Computed values

| crystal | space group | case | theory | total magnetic moment per atom [μB per atom] |
|---|---|---|---|---|
| CrTiCN | Cm | +3.6% biaxial strain in the (001) plane, other dimensions held | DFT (LDA) | 0.00 |